compound & symmetry & case & method & remark & result \\
\hline
tetragonal TiNb₂Ru₃ & P4/mmm & Zr replacing Ti (Zr_Ti), 1 in 4 & r2SCAN & - & DOS within ~0.4 eV of EF 0.910 states/eV per atom \\
trigonal Sc₃AgAu₂Al₃ & P31c & - & PBEsol & - & DOS within ~0.4 eV of EF 0.413 states/eV per atom \\
Ta4Pt5Zn & P4/mmm & - & HSE06 & - & DOS within ~0.4 eV of EF 0.357 states/eV per atom \\
rhombohedral Pt₂NiAl₃ & R3m & Ga replacing Al (Ga_Al) (site 2 of 3), 8.33% Ga & HSE06 & - & DOS within ~0.4 eV of EF 0.351 states/eV per atom \\
orthorhombic La₆AgIn₅ & Cmmm & - & optPBE-vdW & - & DOS within ~0.4 eV of EF 0.935 states/eV per atom \\
triclinic MgNiZn₁₁ & P1̄ & - & r²SCAN+rVV10 & doubtful: the k-mesh, or the interpolation on it, may be too coarse & DOS within ~0.4 eV of EF 0.275 states/eV per atom \\
trigonal VTa₄NbC₆ & P3̄m1 & neutral vanadium antisite on the Ta site (site 1 of 2), 48-atom cell & HISS & - & DOS within ~0.4 eV of EF 0.256 states/eV per atom \\
hexagonal Hf₄AuGaN₂ & P6̄m2 & Fe replacing Ga (Fe_Ga), 1 in 4 & r2SCAN & - & DOS within ~0.4 eV of EF 0.377 states/eV per atom; electron spin polarization in an energy window around EF 1.53 %; M_tot per cell 2.926 Bohr magnetons; highest spin moment of any atom 3.046 Bohr magnetons \\
tetragonal BaLaTi₂O₆ & P4/mmm & - & vdW-DF & - & DOS within ~0.4 eV of EF 0.281 states/eV per atom \\
tetragonal LaSmN₂ & P4/mmm & - & r²SCAN+SOC & doubtful: the cells may be in different spin or electronic states, so their differences needn't come from the stated change & DOS within ~0.4 eV of EF 0.596 states/eV per atom \\
orthorhombic V₁₂RuGe₃ & Pmmm & neutral Ge antisite on the vanadium site (Ge_V) (site 1 of 5), 32-atom cell & HSE12 & - & DOS within ~0.4 eV of EF 0.523 states/eV per atom \\
C14 NbCo2 & P63/mmc & Ta substituting for Nb, 1 in 12 & PBEsol & - & DOS within ~0.4 eV of EF 1.464 states/eV per atom; electron spin polarization in an energy window around EF -5.17 %; M_tot per cell 7.003 Bohr magnetons; highest spin moment of any atom 0.445 Bohr magnetons \\
triclinic CrTiVSe₄ & P1 & - & TASK & - & DOS within ~0.4 eV of EF 0.400 states/eV per atom; electron spin polarization in an energy window around EF 99.86 %; highest spin moment of any atom 3.639 Bohr magnetons \\
TiPt3CuAg & Pm & - & HSE06 & - & DOS within ~0.4 eV of EF 0.314 states/eV per atom; ΔE_mix vs. Cmmm TiPt₃Ag₂ and Cmmm TiPt₃Cu₂ 19.88 meV/atom \\
monoclinic WMo₃P₆As₂ & Cm & Te replacing P (Te_P) (site 2 of 6), 1 in 18 & HSE06 & - & DOS within ~0.4 eV of EF 0.095 states/eV per atom \\
trigonal NiSiP₂ & P3m1 & - & r2SCAN & - & DOS within ~0.4 eV of EF 0.359 states/eV per atom \\